First-principles data

- Y2Si2O7 glass, one triplet O2 molecule, most stable site in a single supercell, center 2.44 Å from the nearest unperturbed host atom, shortest guest–host distance d(O–Y) = 2.51 Å: PBE0-D3(BJ) on r²SCAN+rVV10 geometries (remark: not checked against measurements; a learned potential made the glass; the search can miss sites where the gas takes an electron or reacts) incorporation energy relative to the isolated gas species (negative if bound) 0.52 eV
- TaN in P-6m2, Sn on Ta's site: RPBE on r²SCAN geometries (remark: not checked against measurements) solution energy of Sn relative to bulk Sn and bulk Ta 4.96 eV
- orthorhombic RhSi in No. 62, beryllium replacing rhodium, Δμ_i ≤ 0 and vacancy E_f ≥ 0 as the only bounds on the rich limits, no limits from other compounds: DFT (r2SCAN) (remark: not checked against measurements) dissolution energy of Be from bulk Be (Rh-rich) 2.29 eV, dissolution energy of Be from bulk Be (Si-rich) 0.60 eV
- Mo2C in Pbcn, Fe on Mo's site: RPBE on r²SCAN geometries (remark: not checked against measurements) solution energy of Fe relative to bulk Fe and bulk Mo 0.84 eV
- WN in Pm-3m, Hf on W's site, rich limits set by the pure elements or spontaneous vacancies, ignoring other compounds: DFT (r2SCAN) (remark: not checked against measurements) dissolution energy of Hf from bulk Hf (W-rich) -1.11 eV, dissolution energy of Hf from bulk Hf (N-rich) -2.07 eV
- hexagonal NbN in No. 187, tantalum replacing niobium: DFT (r2SCAN) (remark: not checked against measurements) solution energy of Ta relative to bulk Ta and bulk Nb -0.02 eV
- cubic NiAl in No. 221, bismuth replacing aluminum, Δμ_i ≤ 0 and vacancy E_f ≥ 0 as the only bounds on the rich limits, no limits from other compounds: optB86b-vdW on r²SCAN geometries (remark: not checked against measurements) dissolution energy of Bi from bulk Bi (Ni-rich) 2.10 eV, dissolution energy of Bi from bulk Bi (Al-rich) 3.16 eV
- hexagonal Ti5Si3 in No. 193, antimony replacing silicon, Δμ_i ≤ 0 and vacancy E_f ≥ 0 as the only bounds on the rich limits, no limits from other compounds: DFT (r2SCAN) (remark: not checked against measurements) dissolution energy of Sb from bulk Sb (Ti-rich) -1.24 eV, dissolution energy of Sb from bulk Sb (Si-rich) 0.94 eV
- Ta4N3 in I4/mmm, Mg on Ta's site, vacancy-ordered rock-salt structure, the lowest of the inequivalent sites: PBEsol on r²SCAN geometries (remark: not checked against measurements) solution energy of Mg relative to bulk Mg and bulk Ta 0.15 eV
- organosilicate glass (SiCOH) with one methyl group to each Si (modelled as Si22C22O33H66), one NO molecule, at one cell's lowest site, centred 2.64 Å from the nearest atom of the undisturbed glass, closest contact N to H 2.49 Å: r²SCAN+rVV10 (remark: not checked against measurements; the glass is a bond-switching model; the search can miss sites where the gas takes an electron or reacts) incorporation energy relative to the isolated gas species (negative if bound) -0.27 eV, zero-point energy correction to the solution energy 0.02 eV
- tetragonal Nb4N3 in No. 139, silver replacing nitrogen, most stable of the symmetry-inequivalent sites: RPBE on r²SCAN geometries (remark: not checked against measurements) dissolution energy of Ag with bulk Ag and N2 as reference states 7.82 eV
- hexagonal Ti2AlC in No. 194, beryllium replacing titanium: DFT (r2SCAN) (remark: not checked against measurements) solution energy of Be relative to bulk Be and bulk Ti 2.96 eV